Calculated properties

Mo₄HfTa [P3̄m1, no. 164]
functional: rSCAN
remark: doubtful: it includes the strain energy of another functional's geometry
energy of formation: -0.04 eV per atom

Cs2K2OCl2 [I4/mmm]
functional: MS-B86bl
mean electron mass: 0.47 electron masses